DFT results

crystal, space group, theory, remark, result
Ba2SrSn2O7 (barium strontium tin oxide), I4/mmm, r2SCAN, -, pressure derivative of the band gap 77.3 meV/GPa; computed V(dE_g/dV) -9.85 eV; computed dE_g^dir/d ln V -9.75 eV; bulk modulus (K) 127 GPa
C2H6N2S, P-1, r2SCAN+rVV10, -, pressure derivative of the band gap -108 meV/GPa; computed V(dE_g/dV) 1.24 eV; computed dE_g^dir/d ln V 0.70 eV; bulk modulus (K) 11.4 GPa
As1 Ba1 I1 Sr1, R3m, r2SCAN+rVV10, -, pressure derivative of the band gap -93.1 meV/GPa; computed V(dE_g/dV) 2.71 eV; computed dE_g^dir/d ln V 2.66 eV; bulk modulus (K) 29.1 GPa
MgCoSnF6 (magnesium cobalt tin fluoride), P312, r2SCAN+U, -, pressure derivative of the band gap -77.1 meV/GPa; computed V(dE_g/dV) 5.70 eV; computed dE_g^dir/d ln V 5.68 eV; d ln M/d ln V 0.00; bulk modulus (K) 73.9 GPa
MgTaF6 (magnesium tantalum fluoride), C2/m, r2SCAN, -, pressure derivative of the band gap 45.3 meV/GPa; computed V(dE_g/dV) -0.83 eV; computed dE_g^dir/d ln V -0.32 eV; d ln M/d ln V 0.02; bulk modulus (K) 18.3 GPa
C4 N4 Pt1 Tl2, P2_1/c, r2SCAN, -, pressure derivative of the band gap -236 meV/GPa; computed V(dE_g/dV) 4.24 eV; computed dE_g^dir/d ln V 3.65 eV; bulk modulus (K) 17.9 GPa
C10H20CdN10O10, P-1, r2SCAN+rVV10, -, pressure derivative of the band gap -67.3 meV/GPa; computed V(dE_g/dV) 1.41 eV; computed dE_g^dir/d ln V 1.36 eV; bulk modulus (K) 20.9 GPa
Bi2 O12 S3, C2/c, r2SCAN, -, pressure derivative of the band gap 23.4 meV/GPa; computed V(dE_g/dV) -0.88 eV; bulk modulus (K) 37.8 GPa
Cr3 Mn1 O16 P4, Pm, r2SCAN+U, -, pressure derivative of the band gap 14.5 meV/GPa; computed V(dE_g/dV) -1.19 eV; computed dE_g^dir/d ln V 0.51 eV; d ln M/d ln V 0.07; bulk modulus (K) 82.1 GPa
Ca1 Co3 O14 P4, P2_1/c, r2SCAN+U, -, pressure derivative of the band gap -9.9 meV/GPa; computed V(dE_g/dV) 0.99 eV; computed dE_g^dir/d ln V 0.98 eV; d ln M/d ln V 0.01; bulk modulus (K) 100 GPa
GaIrSe3 (gallium iridium selenide), P2_1/m, r2SCAN+rVV10, -, pressure derivative of the band gap -35.5 meV/GPa; computed V(dE_g/dV) 1.03 eV; computed dE_g^dir/d ln V 0.56 eV; bulk modulus (K) 29.0 GPa
MnScInF6, P312, r2SCAN+U, -, pressure derivative of the band gap -179 meV/GPa; computed V(dE_g/dV) 4.71 eV; d ln M/d ln V 0.00; bulk modulus (K) 26.3 GPa
As2 H1 K1 O6, P2_1/c, r2SCAN, -, pressure derivative of the band gap 71.8 meV/GPa; computed V(dE_g/dV) -2.67 eV; computed dE_g^dir/d ln V -2.88 eV; bulk modulus (K) 37.2 GPa
S1 Se1, C2, r2SCAN+rVV10, -, pressure derivative of the band gap 91.0 meV/GPa; computed V(dE_g/dV) -1.00 eV; bulk modulus (K) 11.0 GPa
C30H22N8O2, P-1, r2SCAN+rVV10, -, pressure derivative of the band gap -71.3 meV/GPa; computed V(dE_g/dV) 0.83 eV; computed dE_g^dir/d ln V 1.29 eV; bulk modulus (K) 11.7 GPa
BiTiRuO6, P312, r2SCAN, -, pressure derivative of the band gap -38.2 meV/GPa; computed V(dE_g/dV) 5.48 eV; computed dE_g^dir/d ln V 5.48 eV; d ln M/d ln V 0.28; bulk modulus (K) 143 GPa
TlDyS2, R-3m, r2SCAN+rVV10, 4f levels left out, pressure derivative of the band gap -12.9 meV/GPa; computed V(dE_g/dV) 0.69 eV; computed dE_g^dir/d ln V 4.78 eV; bulk modulus (K) 53.4 GPa
BaDy2CoO5 (barium dysprosium cobalt oxide), Immm, r2SCAN+U, 4f levels left out; 4f moments left out, pressure derivative of the band gap -26.9 meV/GPa; computed V(dE_g/dV) 3.90 eV; computed dE_g^dir/d ln V 3.90 eV; d ln M/d ln V 0.06; bulk modulus (K) 145 GPa
Er3BeCrS7 (erbium beryllium chromium sulfide), P6_3, r2SCAN, 4f levels left out; 4f moments left out, pressure derivative of the band gap -49.0 meV/GPa; computed V(dE_g/dV) 2.79 eV; d ln M/d ln V 0.20; bulk modulus (K) 57.0 GPa
Ca3MnN3 (calcium manganese nitride), P6_3/m, r2SCAN, -, pressure derivative of the band gap -2.1 meV/GPa; computed V(dE_g/dV) 0.18 eV; computed dE_g^dir/d ln V 0.18 eV; d ln M/d ln V 0.50; bulk modulus (K) 86.9 GPa
BaAgCuS2 (barium silver copper sulfide), Cmme, r2SCAN, -, pressure derivative of the band gap -48.3 meV/GPa; computed V(dE_g/dV) 2.58 eV; computed dE_g^dir/d ln V 1.99 eV; bulk modulus (K) 53.5 GPa
K3 Si1 Te3, C2/m, r2SCAN+rVV10, -, pressure derivative of the band gap 53.5 meV/GPa; computed V(dE_g/dV) -0.92 eV; computed dE_g^dir/d ln V -0.46 eV; bulk modulus (K) 17.2 GPa
DyCrO4 (dysprosium chromium oxide), I4_122, r2SCAN+U, 4f levels left out; 4f moments left out, pressure derivative of the band gap 1.9 meV/GPa; computed V(dE_g/dV) -0.26 eV; computed dE_g^dir/d ln V 0.20 eV; d ln M/d ln V 0.38; bulk modulus (K) 141 GPa
perovskite ScRhO3, -, r2SCAN, -, pressure derivative of the band gap 26.8 meV/GPa; computed V(dE_g/dV) -5.31 eV; computed dE_g^dir/d ln V -3.29 eV; bulk modulus (K) 198 GPa